optB88-vdW run on MoNbN₂ (P6̄m2, hexagonal) (remark: doubtful: it includes the strain energy of another functional's geometry) finished: formation energy = -0.89 eV per atom
DFT-PBEsol run on CdSrF₄ (R3̄m, rhombohedral) finished: electron effective mass = 0.53 electron masses
PBE+D3(BJ) run on AgBa₂Sb (Fm3̄m, cubic), +0.5% biaxial strain in the (110) plane finished: lowest optical phonon at the zone centre (negative if imaginary) = 59.09 cm⁻¹
LDA (VWN) run on SnGe (I4̄m2, tetragonal), +1% biaxial strain in the (110) plane, other dimensions held finished: density of states within about 0.2 eV of the Fermi level = 0.474 states/eV per atom, mean Fermi velocity = 11.84 10⁵ m/s
r2SCAN+rVV10 run on Ti₂HfSr₃O₉ (P4/mmm, tetragonal), +2.4% uniaxial strain along [001], other dimensions held finished: electron effective mass = 0.67 electron masses
AM05 run on Ru₂MoTi (P4/mmm, tetragonal) finished: density of states within about 0.2 eV of the Fermi level = 0.730 states/eV per atom, mean Fermi velocity = 4.533 10⁵ m/s
DFT-PBE run on CsScBr3 (P63/mmc), on the lattice of CsTiBr3 finished: theoretical band gap = 0.00 eV
DFT-PBEsol run on Hg₂SSe (P6₃mc, hexagonal) finished: lattice constant a = 4.255 Å, lattice constant c = 13.94 Å, density = 7.784 g/cm³, mean distance to the nearest neighbour = 2.578 Å
PET-OMat-S (machine-learned potential) run on O3-VNaS₂, on the lattice of NaCrS2 (remark: without LO-TO splitting) finished: highest zone-center phonon = 294 cm⁻¹
DFT-PBE run on NiPdMnFe (Pmmm, orthorhombic), +2% uniaxial strain along [010] finished: volume = 13.2 Å³ per atom
HSE06@PBE run on Zn2SnGeO6 (R3) finished: theoretical smallest direct gap = 3.831 eV
DFT (r2SCAN) run on monoclinic HfO2 (P21/c) finished: theoretical band gap = 4.58 eV; vs experimental value: band gap = 6.0 eV (monoclinic, approximate)
DFT-PBEsol run on Fe₂Mn₂N (Cmmm, orthorhombic), -2.25% uniaxial strain along [001] finished: longest distance from Mn to its first shell of neighbours = 1.928 Å, mean transverse strain = 0.494 %
DFT-PBE run on La₂Si₃N₄O₃ (P4̄2₁m, tetragonal) finished: electron effective mass = 1.20 electron masses
DFT-PBE run on ZnHg₂Se₃ (C2, monoclinic) (remark: doubtful) finished: mean electronic relative permittivity = 8.659, long-wavelength refractive index (mean over directions) = 2.943
DFT (r2SCAN) run on Mg₄SeTe₃ (P6̄m2, hexagonal) finished: theoretical band gap = 1.55 eV
DFT-PBE run on InScYN₃ (P3̄m1, trigonal), +1% biaxial strain in the (0001) plane finished: lattice constant a = 3.377 Å, lattice constant c = 16.16 Å, density = 6.051 g/cm³, mean distance to the nearest neighbour = 2.353 Å, shortest distance from N to its first shell of neighbours = 2.297 Å, longest distance from N to its first shell of neighbours = 2.421 Å
PET-MAD-S 1.6 (machine-learned potential) run on Al₄PAs₃ (Cm, monoclinic) finished: volume = 22.3 Å³ per atom
PET-OMat-S (machine-learned potential) run on Pd₃Pt₃Fe₂ (P4mm, tetragonal) finished: volume = 14.8 Å³ per atom
BLYP run on SnCo₂Li (Fm3̄m, cubic) finished: lowest optical phonon at the zone centre (negative if imaginary) = 169.1 cm⁻¹
MACE-MPA-0 (machine-learned potential) run on orthorhombic ditungsten carbide, -1.6% biaxial strain in the (001) plane finished: energy relative to the unstrained cell = 11.12 meV/atom, mean in-plane stress, positive in tension = -8.941 GPa
DFT-PBEsol run on BaSrZr2O6 (Amm2) finished: lattice constant a = 8.309 Å, lattice constant b = 5.877 Å, lattice constant c = 5.894 Å, density = 5.808 g/cm³, mean distance to the nearest neighbour = 2.207 Å, shortest distance from O to its first shell of neighbours = 2.057 Å
DFT-PBE run on Hg2STe (Cm) finished: density = 7.335 g/cm³, mean distance to the nearest neighbour = 2.683 Å, lattice constant a = 16.57 Å, lattice constant b = 4.479 Å, lattice constant c = 7.731 Å, β of the conventional cell = 117.7 °
WC run on InAlN2 (P3m1), on the lattice of ScAlN2 finished: theoretical smallest direct gap = 0.806 eV; vs experimental value: Al0.5In0.5N (alloy, wurtzite, P63mc): optical gap = 2.56 eV (film, sputtered on sapphire, degenerate n-type 10^20-10^21 cm-3, Burstein-Moss shifted)